Simulation summary

With DFT-r2SCAN, we obtain for an In atom (bonded to 5 O; 3.11 Å from the defect) at interstitial H (charge -1; as a hydroxyl; nearest metals In at 2.3 Å, In at 2.7 Å, In at 2.7 Å, In at 2.8 Å and In at 3.1 Å) in a-In$_2$O$_3$ (remark: such values missed their lab check, which had only other elements; a learned potential made the glass; it may ionize in a larger cell; metals trap two of the electrons, and in HSE06 such forms are almost never as stable as charge +1; includes a lasting rearrangement of the glass) a quadrupole coupling constant C_Q of ¹¹⁵In of 109 MHz and an EFG asymmetry parameter η of 0.49.
Calculations on an interstitial H atom close to the interface of amorphous Al$_2$O$_3$ with single-layer MoS$_2$ (ML MoS$_2$, d = 0.4 Å from interface 2, coordinated by 1 O for q = +1 and by 1 Al for q = -1) with r²SCAN+rVV10 (remark: one site in one model; not converged with the cell's size; its depth differs with its charge; the same calculation in HSE06 missed its lab check) yield a Fermi level at the +1/-1 charge-state crossover, relative to the monolayer MoS$_2$ VBM of 1.58 eV.
Calculations on a Ga atom (bonded to 4 O; 3.28 Å from the defect) at an O vacancy with one H 2.5 Å away (charge -1; as H on metal; the missing O was bonded to 3 Ga; the metals nearest to the vacant site are Ga at 1.1 Å, Ga at 1.6 Å, Ga at 2.5 Å, Ga at 3.1 Å and Ga at 3.4 Å) in amorphous Ga2O3 with DFT-r2SCAN (remark: such values missed their lab check; a learned potential made the glass; metals trap two of the electrons) yield a ⁷¹Ga QCC (C_Q) of 23.2 MHz and an EFG asymmetry parameter η of 0.20.
Calculations on hydrogen interstitial defect in amorphous In-Ga-Zn oxide of metal composition In:Ga:Zn = 5:1:6 (mean value over samples) with HSE06 + transition-state theory with r²SCAN prefactors (remark: a learned potential made the glass; the activation energy is too high, to judge by measurements) yield a log10 of the defect diffusion coefficient in cm²/s for charge state +1 at 100 °C of -15.5.
With rev-vdW-DF2, we obtain for the band of the Si-Cl stretch of Cl bonded to Si (one mode per cell) at the reacting site before the step Cl* + H* → HCl(g) (with one atom from each of two neighbouring top atoms that aren't dimerised (SiH-Cl and GeH-H); each site atom also has an outer H) on otherwise H-covered Si(001)-2×1 (2.4 nm² cell) (remark: not checked against measurements) an I$_{IR}$ per cell (E ⊥ surface) of 22 km/mol.
With RPBE + transition-state theory with a kT/h prefactor, we obtain for Ge_2O≡Ge dangling bond near the Ge(001)/Al$_2$O$_3$ interface (0.3 Å into the Ge from interface 2, the lower (001) face of Ge against Al2O3, total charge 0, reaction: Ge-H → H in one of that atom's back bonds) (remark: one path at one site in one model; the products have a lower arrangement; not checked against measurements) a decadic logarithm of the ZPVE-corrected rate constant of the reverse reaction in s⁻¹ at 125 °C of 10.4 and a decadic logarithm of the ZPVE-corrected rate constant of the reverse reaction in s⁻¹ at 400 °C of 11.6.
With DFT-HSE06, we obtain for Cr on Mg's site in MgZnSe2 [P-4m2] (an ordered alloy) (remark: less sure for a partly filled d or f shell; the host's gap may be too narrow; this method missed its lab check) a (+1/0) CTL above the VBM of 0.76 eV, a (+1/0) CTL below the CBM of 2.19 eV, a (0/-1) CTL above the VBM of 2.56 eV and a (0/-1) CTL below the CBM of 0.38 eV.
Calculations on an ordered monolayer of the phosphonic acid C6H7O3P (R-PO(OH)2 → RPO3H* + ½ H2, R = phenyl) on bare tetragonal W2N(001), of the β-Mo2N type (3.64 molecules per nm², 2 per cell) with r²SCAN+rVV10 on rev-vdW-DF2 geometries (remark: not checked against measurements) yield a substrate work function before coating of 3.92 eV.
With DFT-r2SCAN, we obtain for non-polar orthorhombic (Pbcn) HfO2 with N on 3.12% of the anion sites and H on 3.12% of the anion sites (Hf$_{32}$O$_{60}$N$_2$H$_2$ cell at its equilibrium lattice parameters) (remark: not checked against measurements) a relative energy (polar Pca2_1 phase = 0) of 51.7 meV per formula unit.
With B3LYP-D4/C-PCM, we obtain for Sn–O bond cleavage in Sn(OH)$_3$-OSn(OH)$_3$ (a cluster model of SnO$_2$) by H$_2$O$_2$ in aqueous solution with the reagent's O–O bond left intact (3 additional explicit water molecules, 1 M etchant, pathway in which the metal first binds the incoming group) (remark: this method missed its lab check; the metal has fewer neighbors than in many solids, so may react far more easily than its film; the metal may hold too few waters; ωB97M-V's barriers on metals are below measured ones; forms with a further bridge, which can be much lower, were left out) an increase in Gibbs energy at 25 °C across the pair of points setting the barrier in ωB97M-V of 34.2 kJ mol⁻¹.
With PBEsol + Kubo-Greenwood, we obtain for iodine atoms randomly occupying tungsten lattice sites in cubic W [Im$\bar{3}$m] (6.0 defects per 100 lattice sites, static lattice, directionally averaged) (remark: spin-orbit coupling, which is left out, would probably raise it) a residual resistivity ρ$_0$ of 59.1 uOhm cm and a concentration-normalised residual resistivity of the defects of 9.8 μΩ cm per % of sites.
With DFT-PBEsol, we obtain for S diffusion along the coincidence interface of Cu(111) with N-terminated TiN(111) (matched at 4:3 surface cells, rotated by 30°, TiN strained by -2.4% and -2.4%) (remark: the same calculation in r2SCAN missed its lab check; an idealized interface) a segregation energy referenced to the solute's lowest-energy site in bulk Cu (negative values favor segregation) of -0.02 eV.
With DFT-HSE06, we obtain for interstitial H near the interfaces of ZrO$_2$ on an interfacial SiO$_2$ layer on Si(001) (0.7 Å into the amorphous SiO2 from interface 1, the upper (001) face of Si against SiO2, bonded to 2 Si at charge +1, bonded to 1 Zr at charge -1) (remark: one site in one model; its depth differs with its charge; this method missed its lab check; includes rebonding) a mass-weighted atomic displacement on charge capture or emission, ΔQ (+1/-1) of 10.2 amu^½ Å.
With RPBE, we obtain for orthorhombic Cu$_3$Sn intermetallic [Pmmn] (D0a, axes ordered b < c < a, [001] tension with all other stress components relaxed to zero) a Cauchy stress at 1% tensile strain of 0.53 GPa, a Cauchy stress at 2.5% tensile strain of 1.28 GPa, a Cauchy stress at 5% tensile strain of 2.49 GPa, a Cauchy stress at 7.5% tensile strain of 3.64 GPa, a Cauchy stress at 10% tensile strain of 4.12 GPa and a Cauchy stress at 10.6% tensile strain of 4.21 GPa.
With r²SCAN molecular dynamics, we obtain for one impact of a neutral 5 eV H atom on bare MgO(100) (incident along the normal, aimed at a point 0.1 Å from the highest Mg atom, on a line that passes 0.10 Å from Mg at the top and 0.09 Å from O 2.1 Å below the top, slab at 0 K) (remark: not checked against measurements; one trajectory, not a mean) a kinetic energy of the reflected hydrogen atom of 4.37 eV, a fraction of incident energy retained by the reflected H of 87.5 %, a polar exit angle θ$_f$ of scattered H, measured from the normal of 20 ° and a total scattering angle of reflected H with respect to the incident beam direction of 160 °.
With r²SCAN+rVV10, we obtain for Sr:ZrO$_2$ in the antipolar Pbca phase, 6.25 cation% Sr, with compensating V_O on 3.12% of O sites (in-plane lattice fixed to the polar phase's (001) plane at -2% biaxial strain, most stable orientation of this phase, one Zr$_{30}$Sr$_2$O$_{62}$ special quasirandom structure) (remark: not checked against measurements) a shortest pseudocubic lattice parameter of 4.965 angstrom, a pseudocubic lattice parameter b$_{pc}$, with a$_{pc}$ ≤ b$_{pc}$ ≤ c$_{pc}$ of 5.188 angstrom and a longest cell edge in the pseudocubic setting of 5.286 angstrom.